Relaxed structures from a DFT study of these cases:
- an As vacancy with added 2 H near the interface of Al2O3 on cation-terminated In0.5Ga0.5As(001)
- an As vacancy near the interface of Al2O3 on cation-terminated In0.5Ga0.5As(001)

They can include metastable forms and reference structures, such as a clean host or a free molecule. Learned potentials proposed many of the starting structures, and made any amorphous part.

A periodic cell (Al58As47Ga28H4In28O98, charge +3), relaxed in r2SCAN:
263
Lattice="11.849 0 0 0 11.7451 0 0.4268 0.5867 31.418" pbc="T T T"
In 6.532 5.636 0.009
In 0.483 0.112 0.055
Ga 9.102 3.143 0.105
Ga 2.675 3.313 0.241
O 7.913 10.613 0.151
In 11.451 6.595 0.276
In 6.15 0.052 0.478
Ga 2.916 9.146 0.839
Ga 8.997 9.276 0.861
As 4.41 4.723 1.514
As 7.675 1.801 1.664
As 10.28 4.7 1.666
As 7.559 7.453 1.744
As 1.714 1.649 1.825
As 1.572 7.443 1.828
As 10.585 10.769 1.891
As 4.438 10.594 2
In 0.071 3.192 3.103
In 5.947 3.245 3.066
Ga 9.049 0.347 3.212
Ga 8.905 6.05 3.236
Ga 3.132 6.056 3.173
In 6.016 8.931 3.271
In 0.109 9.088 3.304
Ga 3.033 0.314 3.384
As 1.723 4.598 4.621
As 7.673 10.499 4.609
As 4.499 1.758 4.711
As 10.343 1.806 4.712
As 7.554 4.59 4.691
As 4.364 7.549 4.73
As 10.33 7.538 4.672
As 1.72 10.504 4.791
In 6.077 0.196 6.103
In 11.913 0.261 6.135
Ga 3.069 3.174 6.125
In 0.131 6.082 6.09
In 6.005 6.09 6.147
Ga 8.987 9.033 6.109
Ga 8.951 3.183 6.166
Ga 3.059 9.028 6.209
As 1.706 1.703 7.602
As 7.637 1.661 7.641
As 4.423 4.611 7.631
As 10.364 4.634 7.602
As 1.691 7.536 7.647
As 7.614 7.575 7.604
As 4.469 10.491 7.617
As 10.339 10.494 7.608
Ga 3.08 0.219 9.009
Ga 8.995 6.101 9.02
Ga 8.995 0.189 9.088
In 6.017 3.125 9.066
In 11.93 3.134 9.061
Ga 3.071 6.065 9.067
In 6.022 9.01 9.095
In 11.914 9.011 9.062
As 4.437 1.629 10.545
As 1.691 4.606 10.546
As 7.655 4.61 10.509
As 1.698 10.512 10.484
As 10.379 1.646 10.588
As 4.446 7.487 10.577
As 10.332 7.521 10.555
As 7.626 10.465 10.58
Ga 3.044 3.099 11.918
Ga 3.037 9.017 11.879
Ga 8.993 3.146 11.972
In 6.104 6.042 12.029
In 11.945 6.056 11.992
Ga 8.964 8.963 12.005
In 11.998 11.92 12.039
In 6.069 11.966 12.033
As 4.51 4.413 13.426
As 1.545 7.71 13.43
As 4.424 10.387 13.372
As 1.78 1.688 13.548
As 7.653 1.744 13.509
As 10.379 4.588 13.528
As 10.352 10.412 13.453
As 7.692 7.468 13.591
In 3.284 6.285 14.666
Ga 3.091 11.782 14.843
Ga 9.052 11.956 14.818
In 11.703 2.816 14.87
In 6.006 8.995 14.888
In 6.031 3.094 15.086
Ga 9.054 5.976 15.087
In 11.731 8.927 15.086
As 7.661 10.532 16.194
As 4.669 1.213 16.349
As 1.55 10.545 16.307
As 10.361 1.429 16.591
As 7.686 4.496 16.565
As 4.55 7.516 16.57
H 1.186 5.117 16.788
As 10.447 7.288 16.771
Ga 2.874 8.963 17.551
Ga 8.896 9.046 17.64
Ga 0.528 5.972 17.941
In 6.592 6.44 17.871
Ga 8.942 2.838 18.029
In 0.472 0.385 18.135
In 6.5 11.932 18.096
Ga 3.448 1.982 18.191
O 1.568 7.567 18.295
O 1.619 2.16 18.525
O 7.434 8.21 18.503
H 2.939 6.41 18.85
O 7.908 1.533 18.948
O 4.4 3.361 18.981
H 9.759 3.72 19.001
O 3.072 9.98 19.009
O 8.733 10.291 19.127
O 0.725 4.85 19.538
O 4.026 0.881 19.64
O 3.502 6.131 19.592
Al 0.917 8.396 19.719
O 5.84 10.52 19.671
Al 4.697 4.821 19.83
O 6.123 5.865 19.842
O 11.308 9.35 19.761
Al 7.25 9.414 19.832
Al 1.166 3.114 19.961
Al 4.05 10.889 20.109
O 11.691 11.797 20.056
Al 10.163 10.778 20.172
O 11.808 7.164 20.625
Al 4.405 2.336 20.733
Al 8.015 1.542 20.783
O 11.515 2.658 20.757
O 6.29 2.29 20.929
O 2.256 8.378 20.884
O 2.576 3.076 21.04
O 9.598 0.619 21.125
Al 0.43 5.606 21.158
Al 3.122 6.93 21.159
O 7.163 8.322 21.246
O 4.735 4.101 21.436
Al 6.249 6.776 21.417
O 8.583 3.183 21.501
Al 10.882 8.499 21.453
O 9.507 9.712 21.473
Al 11.462 0.984 21.688
O 3.24 10.675 21.766
Al 10.319 3.378 21.918
O 2.093 5.693 21.893
O 7.365 11.982 21.934
Al 6.808 3.742 21.982
O 4.605 6.973 22.008
O 4.337 1.237 22.215
O 10.935 5.027 22.153
O 1.302 1.012 22.392
O 6.955 5.499 22.407
Al 2.15 9.346 22.399
Al 3.038 4.168 22.461
O 9.832 7.504 22.499
O 0.326 9.205 22.48
Al 8.43 8.672 22.576
Al 6.016 1.114 22.685
Al 9.005 11.559 22.838
Al 2.888 12.116 22.857
O 10.878 11.538 23.051
O 11.051 2.37 23.182
O 6.539 2.739 23.404
Al 10.264 6.116 23.49
O 1.61 3.831 23.616
O 2.852 8.125 23.551
O 4.144 4.815 23.738
O 8.546 10.059 23.74
Al 1.109 2.124 23.816
Al 11.836 10.335 23.84
O 8.854 1.262 23.942
Al 3.82 6.62 23.945
O 7.601 7.767 23.876
O 1.847 10.414 24.013
Al 7.236 6.08 24.118
O 8.95 5.253 24.248
O 6.206 0.494 24.411
O 2.827 1.336 24.376
O 11.756 6.427 24.409
Al 7.356 1.821 24.661
O 5.343 6.899 24.742
Al 1.176 5.185 24.759
Al 10.338 1.727 24.895
Al 2.418 9.028 25.043
O 12.115 1.494 25.219
Al 5.073 4.568 25.244
Al 8.19 9 25.159
O 11.042 9.617 25.223
O 6.813 4.802 25.259
O 2.619 6.041 25.268
O 6.386 9.591 25.433
O 9.497 7.621 25.569
O 10.28 3.412 25.748
Al 8.573 4.188 25.712
Al 11.415 7.834 25.709
Al 3.71 1.453 25.92
Al 6.102 11.258 25.895
O 4.677 2.986 25.976
Al 5.43 8.217 25.952
O 7.869 2.574 26.106
O 3.742 8.804 26.148
O 1.264 8.373 26.169
O 9.765 0.542 26.256
O 1.067 4.344 26.316
O 4.584 11.8 26.566
O 8.624 9.749 26.738
Al 10.306 10.557 26.72
Al 0.751 1.09 26.845
O 4.559 5.346 26.865
Al 2.651 5.135 27.047
O 11.179 6.6 27.038
O 2.409 1.51 27.143
Al 11.437 3.711 27.096
Al 9.411 6.684 27.068
O 6.648 7.48 27.069
O 12.107 11.214 27.053
O 6.964 12.104 27.221
O 8.772 5.066 27.261
Al 8.491 1.302 27.385
Al 2.622 8.14 27.552
Al 4.888 3.668 27.752
O 11.558 2.109 27.859
O 1.95 6.501 27.975
Al 5.652 6.333 28.091
Al 7.674 8.854 28.067
O 3.136 3.834 28.216
O 10.855 9.471 28.211
O 4.224 7.592 28.298
O 6.309 4.619 28.447
Al 12.141 6.241 28.447
O 6.088 9.711 28.433
Al 5.441 12.126 28.392
O 4.935 2.106 28.493
O 8.902 7.483 28.487
O 8.864 2.681 28.556
O 1.99 9.555 28.648
Al 0.39 10.446 28.612
Al 8.054 4.231 28.725
O 11.781 4.53 28.691
Al 3.102 1.97 28.784
O 9.266 12.057 28.809
Al 10.567 1.453 29.228
O 3.736 11.92 29.172
Al 5.207 8.562 29.404
Al 10.033 8.495 29.477
O 8.471 9.516 29.55
O 6.18 7.101 29.728
O 11.47 7.211 29.682
O 11.77 11.804 29.707
Al 3.041 10.479 29.755
Al 8.117 11.177 29.81
O 6.552 12.03 29.849
O 1.731 2.157 29.925
Al 0.65 3.563 30.035
O 8.337 4.756 30.441
O 10.907 2.703 30.575
O 4.178 9.355 30.558
H 4.136 3.255 30.682
O 1.506 4.671 31.087
O 10.486 8.812 31.202
O 2.139 10.759 31.237

A periodic cell (Al58As47Ga28H4In28O98, charge +2, net moment 1 μB), relaxed in r2SCAN:
263
Lattice="11.849 0 0 0 11.7451 0 0.4268 0.5867 31.418" pbc="T T T"
In 6.531 5.651 0.016
In 0.49 0.116 0.069
Ga 9.102 3.15 0.103
O 7.906 10.612 0.151
Ga 2.685 3.325 0.252
In 11.445 6.612 0.28
In 6.151 0.065 0.479
Ga 2.921 9.161 0.845
Ga 8.998 9.285 0.869
As 4.406 4.746 1.52
As 7.67 1.819 1.663
As 10.275 4.716 1.665
As 1.71 1.673 1.833
As 1.566 7.466 1.832
As 7.553 7.474 1.751
As 10.579 10.787 1.893
As 4.434 10.618 2.004
In 0.071 3.222 3.12
In 5.947 3.271 3.079
Ga 9.047 0.373 3.223
Ga 3.123 6.081 3.187
Ga 8.903 6.074 3.245
In 6.016 8.961 3.287
In 0.108 9.115 3.319
Ga 3.031 0.341 3.397
As 1.715 4.635 4.641
As 7.665 10.538 4.62
As 4.492 1.792 4.72
As 10.336 1.84 4.717
As 7.547 4.625 4.699
As 4.354 7.581 4.733
As 10.321 7.572 4.678
As 1.712 10.54 4.801
In 6.071 0.24 6.128
In 0.121 6.13 6.118
Ga 8.982 9.072 6.126
In 11.911 0.306 6.154
Ga 3.068 3.211 6.15
Ga 8.949 3.223 6.182
In 5.993 6.126 6.163
Ga 3.05 9.062 6.224
As 1.697 1.749 7.62
As 10.354 4.678 7.617
As 7.598 7.62 7.607
As 4.453 10.534 7.624
As 10.331 10.544 7.615
As 7.627 1.717 7.652
As 4.414 4.656 7.651
As 1.677 7.59 7.667
Ga 3.067 0.257 9.038
Ga 8.976 6.149 9.039
Ga 8.996 0.253 9.102
In 6.023 3.188 9.104
In 11.945 3.207 9.094
Ga 3.046 6.104 9.097
In 6.01 9.059 9.109
In 11.915 9.089 9.096
As 4.425 1.681 10.545
As 10.32 7.581 10.541
As 1.679 10.588 10.538
As 10.376 1.72 10.591
As 1.69 4.662 10.595
As 7.651 4.676 10.551
As 4.422 7.545 10.574
As 7.615 10.531 10.57
Ga 3.012 9.046 11.918
In 6.061 0.285 12.037
Ga 3.068 3.14 11.978
Ga 9.027 3.223 12.018
In 11.911 6.137 12.025
Ga 8.957 9.033 11.99
In 12.008 0.321 12.099
In 6.055 6.11 12.054
As 4.49 4.504 13.449
As 4.393 10.468 13.355
As 10.348 10.504 13.413
As 7.646 1.814 13.499
As 1.569 7.716 13.462
As 1.729 1.85 13.626
As 10.41 4.637 13.578
As 7.662 7.556 13.551
Ga 9.059 0.293 14.791
Ga 3.073 11.907 14.803
In 2.794 5.878 14.907
In 5.929 9.015 14.856
Ga 9.074 6.108 15.028
In 11.731 9.005 15.014
In 6.032 3.179 15.076
In 0.219 3.42 15.262
As 7.633 10.588 16.124
As 4.705 1.252 16.331
As 1.599 10.601 16.271
As 10.471 1.554 16.436
As 4.445 7.447 16.394
As 7.703 4.587 16.559
As 10.442 7.372 16.711
H 0.867 7.614 17.452
Ga 3.019 9.059 17.468
Ga 8.854 9.062 17.525
In 6.457 6.522 17.781
Ga 8.967 2.822 17.873
Ga 11.636 4.719 17.883
In 0.404 0.385 18.059
O 1.544 7.819 18.125
In 6.56 11.949 18.073
Ga 3.462 1.909 18.187
O 7.41 8.23 18.449
O 1.641 2.068 18.596
H 10.063 3.861 18.634
O 7.997 1.583 18.929
O 4.401 3.284 19.015
O 3.302 9.899 18.995
O 8.763 10.275 19.076
H 2.515 5.485 19.267
O 3.356 5.909 19.54
O 0.823 4.633 19.623
O 4.039 0.837 19.651
Al 0.862 8.29 19.674
O 5.945 10.574 19.706
Al 4.712 4.758 19.821
O 6.034 5.91 19.78
O 11.288 9.263 19.783
Al 7.295 9.402 19.8
O 11.7 11.717 20.014
Al 1.23 2.921 20.09
Al 10.17 10.707 20.139
Al 4.145 10.862 20.117
O 11.806 7.053 20.599
Al 4.447 2.268 20.733
Al 8.054 1.504 20.765
O 11.51 2.548 20.784
O 2.233 8.303 20.806
O 6.322 2.211 20.914
O 9.621 0.56 21.116
O 2.65 2.979 21.126
Al 3.113 6.853 21.069
Al 0.452 5.51 21.157
O 7.168 8.292 21.216
O 4.818 4.04 21.434
Al 6.237 6.758 21.366
Al 10.878 8.426 21.43
O 8.606 3.146 21.477
O 9.498 9.655 21.453
Al 11.465 0.877 21.656
O 3.253 10.611 21.746
Al 10.329 3.3 21.941
O 2.112 5.638 21.896
O 4.582 6.942 21.945
O 7.408 11.943 21.939
Al 6.789 3.701 21.952
O 4.377 1.146 22.215
O 10.953 4.951 22.152
Al 2.153 9.281 22.339
O 1.306 0.954 22.372
O 6.966 5.476 22.352
Al 3.066 4.117 22.487
O 9.825 7.441 22.48
O 0.329 9.123 22.467
Al 8.426 8.628 22.553
Al 6.054 1.061 22.676
Al 9.021 11.51 22.827
Al 2.9 12.053 22.845
O 10.895 11.472 23.029
O 11.068 2.331 23.218
O 6.57 2.699 23.382
Al 10.281 6.058 23.463
O 2.848 8.091 23.522
O 1.619 3.784 23.621
O 4.165 4.793 23.72
O 8.56 10.009 23.727
Al 1.107 2.071 23.803
Al 11.849 10.271 23.817
O 8.886 1.215 23.943
Al 3.805 6.592 23.897
O 7.593 7.728 23.861
O 1.85 10.377 23.979
Al 7.275 6.028 24.062
O 8.965 5.2 24.219
O 6.24 0.462 24.41
O 2.835 1.302 24.355
O 11.755 6.384 24.403
Al 7.386 1.789 24.643
O 5.313 6.863 24.726
Al 1.177 5.141 24.752
Al 10.353 1.704 24.91
Al 2.422 8.995 25.013
Al 8.19 8.965 25.145
O 12.129 1.459 25.226
Al 5.077 4.608 25.247
O 6.823 4.797 25.239
O 2.621 6.001 25.244
O 11.049 9.585 25.216
O 6.386 9.567 25.418
O 9.492 7.59 25.557
Al 8.577 4.167 25.71
Al 11.416 7.801 25.695
O 10.287 3.393 25.76
Al 3.719 1.454 25.901
Al 5.426 8.188 25.921
Al 6.116 11.236 25.896
O 4.668 3.005 25.964
O 7.876 2.553 26.089
O 1.269 8.345 26.146
O 3.741 8.783 26.131
O 9.772 0.524 26.27
O 1.067 4.325 26.319
O 4.598 11.802 26.551
O 8.625 9.728 26.72
Al 10.313 10.534 26.708
Al 0.763 1.068 26.85
O 4.554 5.355 26.873
Al 2.647 5.124 27.04
O 11.175 6.59 27.039
O 2.419 1.503 27.131
Al 11.442 3.692 27.105
Al 9.407 6.675 27.067
O 6.632 7.474 27.062
O 12.117 11.192 27.053
O 6.975 12.085 27.225
O 8.763 5.06 27.252
Al 8.495 1.296 27.393
Al 2.622 8.133 27.542
Al 4.887 3.667 27.744
O 11.566 2.089 27.863
O 1.945 6.493 27.962
Al 5.642 6.337 28.099
Al 7.664 8.852 28.055
O 3.136 3.828 28.211
O 10.849 9.463 28.208
O 4.213 7.594 28.309
O 6.301 4.622 28.446
Al 12.139 6.234 28.45
O 6.079 9.714 28.421
Al 5.445 12.119 28.385
O 4.938 2.102 28.48
O 8.842 2.686 28.546
O 8.894 7.479 28.481
O 1.99 9.544 28.646
Al 0.389 10.431 28.615
Al 8.045 4.235 28.725
O 11.783 4.521 28.692
Al 3.105 1.965 28.776
O 9.268 12.065 28.828
Al 10.592 1.428 29.241
O 3.736 11.914 29.158
Al 5.204 8.568 29.403
Al 10.022 8.493 29.474
O 8.461 9.518 29.534
O 6.18 7.11 29.726
O 11.463 7.209 29.68
O 11.783 11.788 29.712
Al 3.04 10.477 29.752
Al 8.112 11.177 29.813
O 6.546 12.028 29.849
O 1.733 2.149 29.917
Al 0.658 3.559 30.039
O 8.338 4.766 30.436
O 10.912 2.698 30.573
O 4.181 9.364 30.561
H 4.137 3.258 30.688
O 1.515 4.672 31.078
O 10.479 8.823 31.193
O 2.143 10.766 31.233

A periodic cell (Al58As47Ga28H4In28O98, charge +3), relaxed in r2SCAN:
263
Lattice="11.849 0 0 0 11.7451 0 0.4268 0.5867 31.418" pbc="T T T"
In 6.536 5.651 0.008
In 0.493 0.114 0.062
Ga 9.106 3.152 0.104
Ga 2.685 3.329 0.246
O 7.912 10.614 0.155
In 11.454 6.609 0.279
In 6.155 0.065 0.479
Ga 2.925 9.159 0.839
Ga 9.004 9.286 0.867
As 4.41 4.752 1.512
As 7.673 1.821 1.661
As 10.278 4.718 1.664
As 7.556 7.474 1.744
As 1.712 1.673 1.826
As 1.571 7.467 1.83
As 10.584 10.792 1.889
As 4.435 10.62 1.997
In 0.073 3.222 3.106
In 5.948 3.275 3.064
Ga 9.05 0.377 3.211
Ga 3.132 6.087 3.175
Ga 8.905 6.077 3.235
In 6.018 8.963 3.271
In 0.113 9.119 3.306
Ga 3.034 0.346 3.386
As 1.719 4.64 4.623
As 7.667 10.54 4.607
As 4.494 1.799 4.709
As 10.337 1.844 4.709
As 7.548 4.627 4.688
As 4.359 7.59 4.727
As 10.324 7.578 4.667
As 1.715 10.545 4.79
In 6.076 0.244 6.104
In 11.912 0.307 6.135
Ga 3.068 3.221 6.125
In 0.13 6.135 6.09
In 6.002 6.134 6.143
Ga 8.985 9.079 6.106
Ga 8.948 3.228 6.164
Ga 3.055 9.076 6.208
As 7.626 1.72 7.64
As 1.697 1.761 7.597
As 4.415 4.667 7.63
As 10.36 4.687 7.592
As 1.679 7.601 7.648
As 7.606 7.628 7.594
As 10.331 10.549 7.605
As 4.456 10.55 7.613
Ga 3.07 0.284 9.009
Ga 8.992 6.159 9.008
Ga 8.994 0.257 9.082
In 6.01 3.188 9.074
In 11.932 3.202 9.061
Ga 3.058 6.127 9.061
In 6.016 9.071 9.082
In 11.91 9.085 9.073
As 4.412 1.704 10.547
As 1.689 4.674 10.548
As 7.661 4.674 10.504
As 10.329 7.574 10.542
As 1.67 10.617 10.496
As 10.371 1.726 10.581
As 4.426 7.561 10.56
As 7.615 10.537 10.557
Ga 3.027 3.172 11.945
Ga 3.016 9.102 11.854
In 6.058 0.295 12.011
Ga 9.008 3.228 11.986
In 6.099 6.118 11.994
In 11.924 6.101 12
Ga 8.954 9.031 11.966
In 12.004 0.324 12.076
As 4.392 10.484 13.342
As 4.533 4.486 13.418
As 1.521 7.796 13.396
As 10.339 10.504 13.394
As 7.632 1.827 13.489
As 7.657 7.566 13.544
As 1.718 1.87 13.622
As 10.384 4.642 13.563
In 3.3 6.389 14.584
In 5.974 9.083 14.849
Ga 3.079 11.929 14.787
Ga 9.006 12.005 14.756
Ga 9.08 6.137 15.028
In 11.682 9.018 15.037
In 6.038 3.168 15.105
In 11.781 3.115 15.18
As 1.585 10.616 16.226
As 7.624 10.606 16.163
As 4.692 1.256 16.34
As 10.382 1.37 16.534
As 7.738 4.571 16.55
As 4.556 7.571 16.519
As 10.442 7.375 16.727
H 0.87 7.628 17.453
Ga 2.978 9.119 17.48
Ga 8.867 9.08 17.546
In 6.562 6.481 17.835
Ga 8.96 2.793 17.891
Ga 11.724 4.592 17.853
O 1.552 7.842 18.117
In 6.526 11.958 18.116
In 0.478 12.057 18.124
Ga 3.467 1.928 18.206
O 7.441 8.228 18.474
O 1.639 2.054 18.614
H 10.118 3.815 18.588
O 7.971 1.59 18.953
O 4.401 3.305 19.015
O 3.193 10.012 18.988
O 8.753 10.3 19.083
H 2.526 5.495 19.27
O 3.362 5.925 19.545
O 0.822 4.612 19.616
O 4.079 0.853 19.652
Al 0.867 8.301 19.676
O 5.915 10.541 19.701
Al 4.709 4.768 19.843
O 6.046 5.905 19.799
O 11.286 9.27 19.766
Al 7.301 9.404 19.824
Al 1.228 2.903 20.119
Al 4.126 10.875 20.133
O 11.702 11.716 20.051
Al 10.165 10.716 20.157
O 11.811 7.054 20.583
Al 8.046 1.51 20.791
Al 4.454 2.275 20.757
O 11.501 2.549 20.793
O 2.245 8.311 20.798
O 6.32 2.225 20.931
O 9.612 0.56 21.128
O 2.655 2.97 21.137
Al 0.442 5.507 21.149
Al 3.105 6.853 21.087
O 7.164 8.291 21.23
O 4.807 4.045 21.45
Al 6.237 6.76 21.392
Al 10.875 8.419 21.423
O 9.49 9.638 21.439
O 8.603 3.15 21.492
Al 11.456 0.888 21.694
O 3.249 10.612 21.75
O 2.1 5.628 21.887
O 4.58 6.935 21.948
O 7.396 11.941 21.948
Al 10.325 3.306 21.957
Al 6.791 3.704 21.978
O 4.373 1.137 22.225
O 10.949 4.956 22.154
Al 2.15 9.28 22.34
O 1.306 0.958 22.386
O 6.959 5.476 22.373
Al 3.061 4.119 22.499
O 9.83 7.438 22.479
O 0.327 9.126 22.455
Al 8.432 8.624 22.562
Al 6.046 1.054 22.703
Al 9.011 11.519 22.849
Al 2.894 12.044 22.865
O 10.885 11.466 23.039
O 11.065 2.319 23.219
O 6.56 2.695 23.402
Al 10.275 6.062 23.477
O 2.843 8.083 23.516
O 1.618 3.785 23.628
O 4.163 4.79 23.735
O 8.565 10.008 23.729
Al 1.117 2.071 23.822
Al 11.844 10.263 23.818
Al 3.809 6.59 23.923
O 7.604 7.729 23.867
O 8.878 1.223 23.953
O 1.85 10.374 23.973
Al 7.253 6.038 24.087
O 8.956 5.202 24.227
O 6.238 0.457 24.427
O 2.835 1.295 24.37
O 11.756 6.384 24.406
Al 7.378 1.789 24.667
O 5.333 6.874 24.717
Al 1.175 5.145 24.761
Al 10.351 1.704 24.923
Al 2.422 8.991 25.011
O 12.128 1.46 25.235
O 6.82 4.786 25.249
Al 8.195 8.964 25.152
O 11.05 9.581 25.218
Al 5.079 4.567 25.252
O 2.62 6.008 25.251
O 6.394 9.565 25.421
O 9.497 7.587 25.561
Al 8.579 4.168 25.715
Al 11.418 7.799 25.702
O 10.29 3.394 25.76
Al 3.718 1.436 25.919
Al 5.433 8.19 25.928
Al 6.118 11.227 25.913
O 4.675 2.979 25.974
O 7.88 2.555 26.107
O 1.27 8.344 26.146
O 3.744 8.779 26.122
O 9.771 0.521 26.273
O 1.072 4.323 26.324
O 4.596 11.786 26.566
O 8.629 9.726 26.726
Al 10.316 10.532 26.715
Al 0.761 1.067 26.861
O 4.558 5.341 26.865
Al 2.651 5.12 27.048
O 11.18 6.585 27.042
O 2.418 1.496 27.144
Al 11.444 3.693 27.11
Al 9.411 6.671 27.072
O 6.644 7.465 27.058
O 12.115 11.189 27.054
O 6.975 12.087 27.232
O 8.769 5.055 27.258
Al 8.498 1.291 27.403
Al 2.624 8.13 27.539
Al 4.891 3.659 27.755
O 11.564 2.091 27.868
O 1.95 6.492 27.966
Al 5.651 6.329 28.092
Al 7.671 8.845 28.06
O 3.141 3.824 28.218
O 10.852 9.46 28.211
O 4.222 7.589 28.293
O 6.307 4.615 28.447
O 6.083 9.707 28.415
Al 5.445 12.114 28.395
O 4.941 2.096 28.492
Al 12.143 6.233 28.454
O 8.899 7.475 28.486
O 8.856 2.68 28.559
O 1.992 9.541 28.642
Al 0.39 10.43 28.618
Al 8.052 4.229 28.729
O 11.786 4.521 28.696
Al 3.107 1.961 28.787
O 9.269 12.057 28.83
Al 10.583 1.436 29.244
O 3.737 11.911 29.169
Al 5.205 8.562 29.397
Al 10.027 8.489 29.479
O 8.463 9.511 29.543
O 6.183 7.105 29.72
O 11.467 7.207 29.683
O 11.782 11.792 29.71
Al 3.04 10.471 29.75
Al 8.115 11.171 29.817
O 1.736 2.152 29.926
O 6.548 12.018 29.853
Al 0.657 3.56 30.043
O 8.34 4.765 30.438
O 10.913 2.699 30.58
O 4.182 9.355 30.556
H 4.143 3.265 30.687
O 1.514 4.677 31.081
O 10.487 8.822 31.197
O 2.14 10.758 31.231
